{"compound": "6H-SiC", "system": "initial space group P63mc, form 2", "method": "GFN1-xTB (tight binding)", "energy relative to the R3m structure [meV/atom]": 3.54}